Simulation summary

* arsenic triselenide, freestanding sheet: PBEsol electron affinity 4.61 eV